Computed values

Crystal & Space group & Theory & net magnetization [μ_B/atom] \\
\hline
ordered WSe0.25S1.75 & P63mc, #186 & DFT (r2SCAN) & 0.00 \\
WFeIr2 & Cmcm, #63 & DFT (r2SCAN) & 0.00 \\